{"compound": "alpha-diplatinum silicide", "system": "(100)-plane biaxial strain: +1.2%", "method": "r2SCAN", "lowest optical phonon at the zone centre (negative if imaginary) [cm⁻¹]": 128.7}
{"compound": "Ni2TaPO7", "space_group": "#8", "method": "r2SCAN", "remark": "not the ground state", "lowest optical phonon at the zone centre (negative if imaginary) [cm⁻¹]": 85.84}